Calculated properties

bare Al(111), reaction H2O → OH* + H* (dissociative adsorption), 1.10 nm² cell by transition-state theory on rev-vdW-DF2//r2SCAN+rVV10 (remark: r2SCAN+rVV10 missed its lab check on barriers) -> log₁₀ of the rate of crossing the barrier from the gas, per free site, in s⁻¹, at p = 1 Torr and T = 100 °C 0.7, log₁₀ of the rate of crossing the barrier from the gas, per free site, in s⁻¹, at p = 1 Torr and T = 200 °C 1.1, log₁₀ of the rate of crossing the barrier from the gas, per free site, in s⁻¹, at p = 1 Torr and T = 300 °C 1.4, log₁₀ of the rate of crossing the barrier from the gas, per free site, in s⁻¹, at p = 1 Torr and T = 400 °C 1.6, lg(k/s⁻¹), adsorbed state → TS, at 100 °C 6.2, lg(k/s⁻¹), adsorbed state → TS, at 200 °C 7.4
ZrCl4 on GaAs(100) (2×2) with As dimers each bearing a single H, coverage 0.78 × 10¹⁴ cm⁻², molecular state by r2SCAN+rVV10 -> q_ads (Bader, net) -0.23 e, ΔE_vac on adsorption 0.73 eV
polar orthorhombic (Pca21) Hf0.75Zr0.25O2 with Ge on 3.12% of the cation sites, stress-free, one quasi-random Hf23Zr8GeO64 cell, single domain, axis 1 the long one and 3 along the polarization as counted from fluorite by DFT (LDA) (remark: not checked against measurements) -> elastic constant C44 91 GPa, elastic constant C55 92 GPa, elastic constant C66 133 GPa
bare W(110), ordered monolayer of the sulfonic acid C18H38O3S (R-SO3H → RSO3* + ½ H2, R = octadecyl), 3.54 molecules per nm², 1 per cell by rev-vdW-DF2 (remark: this kind of calculation missed its lab check; such changes were mostly too negative) -> coating-induced work function change -3.09 eV
monoclinic hafnium dioxide, S–Al complex (S_O–Al_Hf), charge +3, at a 3-fold site of O, C1 symmetry, local vibrational mode: the highest of 2, mainly a stretch of O-S by DFT-r2SCAN -> squared amplitude of the normalised mass-weighted eigenvector on one O atom at a distance of 1.56 Å from the defect S 0.67, fraction of the mode's kinetic energy localized on the defect's S atom 0.27
Zn7MgSe8 (space group F-43m, cubic), Mg-site Ta, alloy with ordered site occupancies by r2SCAN with HSE06 band edges (remark: spin-orbit coupling matters here, and is left out; less sure for a partly filled d or f shell; an unsure finite-size correction; the host's gap may be too narrow) -> (+3/+2) CTL above the VBM 0.61 eV, (+3/+2) CTL below the CBM 1.88 eV
bixbyite In2O3 (space group Ia-3), Ag on In's site, in its lowest form at each charge by DFT-r2SCAN (remark: the supercell may bias an open shell's anisotropy; not checked against measurements) -> (dE_f/dε_∥)_min over orientations, (001) biaxial strain, tension positive, q = +1, E_F = E_VBM -13 meV/%, biaxial strain coefficient of the defect formation energy ((001) plane, tensile positive), highest value over all orientations, charge state +1, Fermi energy at the valence-band edge 34 meV/%, dE_f/dε for uniaxial stress ∥ [110] (ε > 0 in tension, q = +1, E_F = E_VBM, min. over orientations) -13 meV/%, upper limit over orientations of the formation energy vs. tensile strain slope, uniaxial stress along [110], charge +1, Fermi energy at the valence band edge 36 meV/%
non-crystalline In–Ga–Zn oxide with [In]:[Ga]:[Zn] = 5:1:3, O atom (bonded to 2 In and 2 Zn at 1.99 to 2.28 Å), melt-quench model no. 5, without defects by DFT-r2SCAN (remark: such values missed their lab check; a learned potential made the glass) -> NQCC C_Q for ¹⁷O -1.55 MHz, electric field gradient asymmetry parameter 0.76